Calculated properties

## AlCu$_{2}$TeSe$_{2}$(100) surface [Cmc2$_{1}$, orthorhombic], slab thickness = 11.8 Å
HISS results
N(E) within ~0.2 eV of E$_{F}$: 0.453 states/eV per atom

## Cu$_{3}$Ni$_{2}$Mg(0001) surface [R$\bar{3}$m, rhombohedral], slab thickness = 18.8 Å
DFT-r2SCAN results
remark: doubtful
N(E) within ~0.2 eV of E$_{F}$: 0.670 states/eV per atom

## Cu$_{3}$Ni$_{4}$(100) surface [I4/mmm, tetragonal], slab thickness = 4.9 Å
DFT-r2SCAN results
N(E) within ~0.2 eV of E$_{F}$: 0.677 states/eV per atom
spin polarisation near the Fermi level: -52.43 %
largest atomic spin magnetic moment: 0.876 μ_B

## Zr$_{2}$BN(001) surface [Cmcm, orthorhombic], slab thickness = 8.0 Å
BEEF-vdW results
N(E) within ~0.2 eV of E$_{F}$: 0.601 states/eV per atom

## Co$_{2}$Fe$_{3}$Mn$_{2}$, thin film exposing the (110) face, approximately 11 Å thick, indexed in the ordered unit cell, with Pd on the outermost Co sites
WC results
N(E) within ~0.2 eV of E$_{F}$: 1.257 states/eV per atom
spin polarisation near the Fermi level: 2.09 %
largest atomic spin magnetic moment: 2.679 μ_B

## Ga$_{6}$Ni$_{5}$(001) surface [Immm, orthorhombic], slab thickness = 11.9 Å
DFT-HSE06 results
N(E) within ~0.2 eV of E$_{F}$: 0.318 states/eV per atom

## Sn$_{3}$IrCa [I4mm, tetragonal]
DFT-PBEsol results
N(E) within ~0.2 eV of E$_{F}$: 0.364 states/eV per atom
G$_{VRH}$: 15.32 GPa
aggregate Young's modulus Y (VRH): 43.15 GPa
elastic stiffness coefficient c$_{11}$: 112.8 GPa
elastic stiffness coefficient c$_{12}$: 46.26 GPa
elastic stiffness coefficient c$_{13}$: 69.02 GPa

## Rh$_{3}$Ir$_{4}$Fe [C2/m, monoclinic]
optB88-vdW results
N(E) within ~0.2 eV of E$_{F}$: 1.191 states/eV per atom
spin polarisation near the Fermi level: 3.96 %
largest atomic spin magnetic moment: 2.737 μ_B